Calculated properties

Task: estimate the PBEsol result for a neutral Zr vacancy defect in Cu3Co2Zr3 [P31m] (24-atom cell, from the pure elements).
Answer: formation energy 3.6 eV

Q: What does r2SCAN+SOC give for the (100) face of BiSnAu2 [Pmmn] (4.4 Å film)?
A: The DOS near E_F (about ±0.2 eV) is 0.511 states/eV per atom.

Task: estimate the HSE06 result for the (100) face of Pt3CoFe4 [I4/mmm] (9.4 Å film).
Answer: calculated band gap E_g 0.0 eV

Task: estimate the r²SCAN result for a neutral P vacancy defect in Co4ZrP2 [P42/mnm] (28-atom cell, from the pure elements) (remark: doubtful: it includes the strain energy of another functional's geometry).
Answer: formation energy 3.5 eV

Task: estimate the PBEsol+U result for the (010) surface of FeBi2SnO6 [P21/c] (6.0 Å film).
Answer: valence band maximum below the vacuum level 4.7 eV

Q: What does r2SCAN+rVV10+SOC give for a substitutional As impurity at the Se site (next to 3 Hf) in ZrHf2S4Se2 [P3m1] (1 in 8)?
A: The substitution energy E_sub is 2.4 eV.

Q: What does N12-SX give for a thin film exposing the (11-20) face of TlScGeCl6 (about 10 Å thick (on the ordered crystal's own axes), with I for the outermost Cl)?
A: The calculated band gap E_g is 4.0 eV.

Q: What does r²SCAN give for the (010) face of MnCO3 [P2/c] (14.3 Å film) (remark: not the ground state)?
A: The E_surf is 0.8 J m-2.

Task: estimate the HSE06 result for the (100) face of Ni2PtZr2 [P4/mbm] (3.4 Å film).
Answer: electron work function 4.1 eV

Task: estimate the r2SCAN+rVV10 result for a substitutional Pb impurity at the Mg site in SnTi2Mg [P4/mmm] (1 in 8).
Answer: substitution energy E_sub 0.3 eV

Task: estimate the r²SCAN result for a substitutional Sc impurity at the Y site in Pd9Y2La [P4/mmm] (1 in 4).
Answer: DOS near E_F (about ±0.4 eV) 0.428 states/eV per atom

Q: What does HSE12 give for the (11-20) face of ordered Hg0.4Zn0.6Se0.6Te0.4 [R3m] (6.3 Å film)?
A: The calculated band gap E_g is 2.3 eV.

Task: estimate the PBEsol result for ordered IrIn0.5Ga0.5 [P4/mmm].
Answer: K_0 219 GPa

Measurements on undoped NbLiO3 (R3c) find a band gap of 4.19 eV (ultraviolet reflectivity).
Task: estimate the evGW0@PBEsol result for a substitutional Cu impurity at the Li site in rhombohedral NbLiO3 [R3c] (25% Cu).
Answer: calculated max. energy gap near E_F 3.137 eV and calculated ε(lowest unoccupied) − ε(highest occupied) 3.137 eV

Q: What does r2SCAN+SOC give for Pd5Mo [Cmmm]?
A: The DOS near E_F (about ±0.2 eV) is 0.786 states/eV per atom.

Task: estimate the AK13 result for SnSi7Ge8 [C2].
Answer: calculated max. energy gap near E_F 1.297 eV and calculated ε(lowest unoccupied) − ε(highest occupied) 1.297 eV

Task: estimate the optB88-vdW result for the (11-20) face of AlBAs2 [R3m] (7.3 Å film).
Answer: electron affinity χ 4.4 eV

Task: estimate the HSE06 result for PdSn6Bi2 [P31m].
Answer: DOS near E_F (about ±0.4 eV) 0.390 states/eV per atom

Q: What does r²SCAN give for a substitutional Sb impurity at the Zn site in ordered ZnSe0.25Te0.75 [P-43m] (1 in 16)?
A: The total spin moment m_s of the cell is 1 μ_B and the maximum spin magnetic moment on a single atom is 0.324 μ_B.

Task: estimate the r2SCAN+D3(BJ) result for a substitutional O impurity at the S site (site 3 of 3) in ordered PtS0.6SeTe0.4 [P3m1] (1 in 9).
Answer: DOS near E_F (about ±0.4 eV) 0.219 states/eV per atom

Task: estimate the rVV10 result for AlInS3 [Cmc21].
Answer: calculated band gap E_g 1.6 eV

Task: estimate the r²SCAN result for a substitutional Au impurity at the Co site in SnCoLa5 [P4/mmm] (1 in 4).
Answer: lattice parameter a 5.046 angstrom, cell parameter along the c axis 8.297 angstrom, doped-site bond distance d_avg, averaged over the 8 nearest neighbours 3.156 angstrom and ΔV/V (per-atom volumes) 2.107 %

Q: What does HSE06 give for a neutral O vacancy defect (next to 1 Mn, 3 Na and 2 Sn) in SnMnNa2O4 [P2/m] (32-atom cell)?
A: The total spin moment m_s of the cell is 18 μ_B and the maximum spin magnetic moment on a single atom is 4.524 μ_B.

Task: estimate the HISS result for the (110) face of SnAuSb2 [I-42d] (9.0 Å film).
Answer: valence band maximum below the vacuum level 4.8 eV